Computed values

HSE gives Cs2KCoC6N6 (space group Fm-3m, No. 225) (remark: doubtful: two programs disagree under PBEsol) an average electron effective mass of 0.70 mₑ. LDA predicts that MgK2SnS4 (magnesium potassium tin sulfide) (space group P-42m, No. 111) (on the lattice of MgAg2SnS4) has an average electron effective mass of 0.32 mₑ. r²SCAN gives CaBi2O6 (calcium bismuth oxide) (space group P-31m, No. 162) an average electron effective mass of 0.37 mₑ. rVV10 gives C2H4O2SSe (space group Pc, No. 7) an average electron effective mass of 0.99 mₑ.